Calculations on MgIn₂SnAs₄ (space group I4̄2m) (biaxial ε∥ = +1%, (001) plane) with GW (G0W0 from HSE06) yield a computed electronic band gap of 0.9 eV.

Calculations on CaB₂HfO₆ (space group R3̄c) with PBE0+SOC yield a computed electronic band gap of 7.8 eV.